r²SCAN+rVV10 run on Si(110) with adsorbed H covering the rest of the surface, loss peak (mostly the Si-H stretch of SiH bonded to three Si; the lower in wavenumber of 2 such) in the infrared difference spectrum (after less before, reacting groups only, field normal to the surface, 20 cm-1 line width) of the step SiH2CH3* → SiH* + CH4(g) (at two bonded surface atoms (Si-SiH2CH3 and Si-H)), 1.3 nm² per periodic cell (remark: the product may have lower forms) finished: harmonic vibrational frequency = 2143 1/cm
RPBE at r²SCAN's lattice run on alpha-quartz SiO₂, Si self-interstitial (Siᵢ), charge +2, C1 symmetry, local vibrational mode: the highest of 3 found about its light atoms, mostly of atoms other than the defect's Si, in a phonon gap (remark: its lab check passed, but had no case like this; further local modes may be missing) finished: harmonic frequency = 980 1/cm